Calculated properties

Within r2SCAN+rVV10, 2H-TaS2 (space group P63/mmc) is found to have a calculated E_g (direct) of 0.22 eV.